Simulation summary

crystal, system, functional, remark, result
bare TiSi2 (001) substrate (C54 phase), "O atom (bonded to Mo, and to Ti of the surface) of intact adsorbed MoOCl4, θ = 0.64 nm⁻²", r²SCAN ΔSCF on r²SCAN+rVV10 geometries, "its lab check passed, but had no case like this; the thin slab distorts; the surface is metastable, as it has a lower form; partly dissociated, with a bond stretched by over 18%; at best metastable, as a reacted form is lower", "binding energy of the O 1s photoemission line (zero at the Fermi level, calibrated using one measured line) 529.26 eV"
bare α-Al2O3(1-102), "surface O atom (bonded to 3 Al, and to Hf of the adsorbate; 0.2 Å above the adsorbate-free surface's top heavy atom; one of 2 alike) beside intact adsorbed HfCl4, coverage 0.82 per nm²", PBEsol ΔSCF on r²SCAN+rVV10 geometries, "its lab check passed, but had no case like this", "O 1s BE (vs. E_vac of the adsorbate-free surface, one-point calibration to experiment) 535.82 eV; O 1s relative binding energy (substrate line set to zero) -0.31 eV"
amorphous Ta2O5 with 4.7 OH per nm², "surface O atom (bonded to 2 Ta, and to Ta of the adsorbate; 1.9 Å below the adsorbate-free surface's top heavy atom) beside the adsorbed product of the step O-Ta(NMe2)4* + H2O → O-Ta(NMe2)3(OH)* + HNMe2 (earlier: Ta(NMe2)5 binds at O-H and loses NMe2 as HNMe2), coverage 0.79 per nm²", HSE06 ΔSCF on r²SCAN+rVV10 geometries, "its lab check passed, but had no case like this; one small patch, and a learned potential made the glass; the surface is metastable, as it has a lower form; the product may have lower forms", "O 1s BE (vs. E_vac of the adsorbate-free surface, one-point calibration to experiment) 535.30 eV; O 1s relative binding energy (substrate line set to zero) -0.02 eV"
OH-terminated amorphous SiO2 (4.1 OH nm⁻²), "surface O atom (bonded to Si, and to Sb of the adsorbate; 0.4 Å below the adsorbate-free surface's top heavy atom; one of 2 alike) beside the adsorbed product of the step O-H* + O-SbCl2* → (O)2SbCl* + HCl (earlier: SbCl3 binds at O-H and loses Cl as HCl), θ = 0.69 nm⁻²", HSE06 ΔSCF on r²SCAN+rVV10 geometries, "its lab check passed, but had no case like this; one small patch, and a learned potential made the glass; the surface is metastable, as it has a lower form; the product may have lower forms; less sure, as electrons probably drifted into a level that the hole pulls down", "O 1s BE (vs. E_vac of the adsorbate-free surface, one-point calibration to experiment) 537.40 eV; O 1s relative binding energy (substrate line set to zero) -0.77 eV"
Ru(0001) surface with a 1/4 ML p(2×2) oxygen adlayer in hcp hollow sites, "O atom (bonded to P, and to Ru of the surface) of intact adsorbed BuPO3H2, θ = 0.57 nm⁻²", PBEsol ΔSCF on r²SCAN+rVV10 geometries, "its lab check passed, but had no case like this", "binding energy of the O 1s photoemission line (zero at the Fermi level, calibrated using one measured line) 531.17 eV"
hydroxyl-covered anatase TiO2(001) with a terminal OH density of 4.7 × 10¹⁴ cm⁻², "surface O atom (bonded to H and 2 Ti, and to Ti of the adsorbate; donating an H bond to O; 1.2 Å below the adsorbate-free surface's top heavy atom) beside the adsorbed product of the step O-H* + Ti(OEt)4 → O-Ti(OEt)3* + EtOH, θ = 0.78 nm⁻²", r²SCAN ΔSCF on r²SCAN+rVV10 geometries, "its lab check passed, but had no case like this; the real surface's full reconstruction is left out; the product may have lower forms", "O 1s BE (vs. E_vac of the adsorbate-free surface, one-point calibration to experiment) 537.05 eV; O 1s relative binding energy (substrate line set to zero) 1.40 eV; O 1s core-level shift excluding final-state screening, relative to the same line of the substrate 0.28 eV; final-state contribution to the O 1s core-level shift relative to the substrate peak 1.12 eV"
pristine monoclinic HfO2(-111), "surface O atom (bonded to H and 2 Hf; donating an H bond to S; 0.1 Å above the adsorbate-free surface's top heavy atom) beside reacted MeSH (split into CH3S (on Hf) and H (on O)), θ = 0.76 nm⁻²", HSE06 ΔSCF on r²SCAN+rVV10 geometries, "its lab check passed, but had no case like this; other products may be lower", "O 1s BE (vs. E_vac of the adsorbate-free surface, one-point calibration to experiment) 536.83 eV; O 1s relative binding energy (substrate line set to zero) 1.35 eV"
"hydroxylated monoclinic ZrO2(-111), with 4.5 bridging OH per nm²", "surface O atom (bonded to H and 2 Zr, and to Hf of the adsorbate; 0.2 Å below the adsorbate-free surface's top heavy atom) beside the adsorbed product of the step O-H* + O-HfCl3* → (O)2HfCl2* + HCl (earlier: HfCl4 binds at O-H and loses Cl as HCl), coverage 0.75 per nm²", r²SCAN ΔSCF on r²SCAN+rVV10 geometries, "its lab check passed, but had no case like this; the product may have lower forms", "O 1s BE (vs. E_vac of the adsorbate-free surface, one-point calibration to experiment) 536.12 eV; O 1s relative binding energy (substrate line set to zero) 1.46 eV; O 1s core-level shift excluding final-state screening, relative to the same line of the substrate 0.48 eV; final-state contribution to the O 1s core-level shift relative to the substrate peak 0.98 eV"
"(100)-oriented Si0.5Ge0.5 with a bare surface (tilted dimers, p(2×2) superstructure)", "O atom (bonded to 2 Si and Ge of the surface) of reacted O2 (split into O (on Si) and O (on Ge and Si)), θ = 0.82 nm⁻²", PBEsol ΔSCF on r²SCAN+rVV10 geometries, one random arrangement of the alloy; other products may be lower, "O 1s BE (vs. E_vac of the adsorbate-free surface, one-point calibration to experiment) 536.58 eV"
uncovered (111) face of copper, "O atom (bonded to C and Sn, and to 2 Cu of the surface) of intact adsorbed Sn(OMe)4, θ = 1.14 nm⁻²", r²SCAN ΔSCF on r²SCAN+rVV10 geometries, "its lab check passed, but had no case like this; partly dissociated, with a bond stretched by over 18%", "binding energy of the O 1s photoemission line (zero at the Fermi level, calibrated using one measured line) 530.59 eV"
bare Co(0001), "O atom (bonded to C, and to 2 Co of the surface) of intact adsorbed EtCOOH, coverage 1.19 per nm²", RPBE ΔSCF on r²SCAN+rVV10 geometries, "its lab check passed, but had no case like this", "binding energy of the O 1s photoemission line (zero at the Fermi level, calibrated using one measured line) 532.57 eV"
"hydroxylated β-Ga2O3(010), with 5.8 terminal OH and 5.8 bridging OH per nm²", "O atom (in CH3O3S; bonded to S, and to Ga of the surface) of the adsorbed product of the step OH* + MeSO3H → O3SMe* + H2O, coverage 0.73 per nm²", PBEsol ΔSCF on r²SCAN+rVV10 geometries, "its lab check passed, but had no case like this; the product may have lower forms", "O 1s BE (vs. E_vac of the adsorbate-free surface, one-point calibration to experiment) 537.27 eV; O 1s relative binding energy (substrate line set to zero) 1.49 eV"
clean Ge(100)-p(2×2) with buckled dimers, "O atom (bonded to Mo) of intact adsorbed MoOCl4, θ = 0.78 nm⁻²", PBEsol ΔSCF on r²SCAN+rVV10 geometries, "its lab check passed, but had no case like this; at best metastable, as a reacted form is lower; less sure, as electrons probably drifted into a level that the hole pulls down", "O 1s BE (vs. E_vac of the adsorbate-free surface, one-point calibration to experiment) 536.66 eV"
clean c-TaN(100) with a distorted structure, "O atom (bonded to H and C, and to Ta of the surface) of intact adsorbed CF3COOH, θ = 0.65 nm⁻²", PBEsol ΔSCF on r²SCAN+rVV10 geometries, "its lab check passed, but had no case like this; the thin slab distorts; the surface is metastable, as it has a lower form; the slab is probably too thin, so it may be 0.4 eV off", "binding energy of the O 1s photoemission line (zero at the Fermi level, calibrated using one measured line) 533.26 eV"
"hydroxylated hexagonal La2O3(0001), with 10.0 OH per nm²", "O atom (in C8H20N2OTa; bonded to H and Ta; accepting an H bond from O) of the adsorbed product of the step O-Ta(NtBu)(NEt2)2* + H2O → O-Ta(NtBu)(NEt2)(OH)* + HNEt2 (earlier: Ta(NtBu)(NEt2)3 binds at O-H and loses NEt2 as HNEt2), coverage 0.83 per nm²", PBEsol ΔSCF on r²SCAN+rVV10 geometries, "its lab check passed, but had no case like this; one of several forms of this termination; the surface is metastable, as it has a lower form; the product may have lower forms; a little less sure, as it converged slowly", "O 1s BE (vs. E_vac of the adsorbate-free surface, one-point calibration to experiment) 535.35 eV"
a-Si3N4 with 4.3 NH2 sites and 4.3 NH sites per nm² of surface, "O atom (in a molecule with no bond to the surface; bonded to C; accepting an H bond from N) of intact adsorbed acetic acid, θ = 0.86 nm⁻²", r²SCAN ΔSCF on r²SCAN+rVV10 geometries, "its lab check passed, but had no case like this; one small patch, and a learned potential made the glass; the surface is metastable, as it has a lower form", "O 1s BE (vs. E_vac of the adsorbate-free surface, one-point calibration to experiment) 535.91 eV"